Simulation summary

PBEsol predicts that I4 Na2 Pb1 in Imma has a B0 of 19 GPa.